Computed values

gaseous Mn(MeCp)(CO)2⁺, quartet, cation of: dicarbonyl(methylcyclopentadienyl)manganese
functional: B2GP-PLYP-D3(BJ)//ωB97X-D3(BJ)
Eel(S = 5/2) − Eel(S = 3/2): 0.26 eV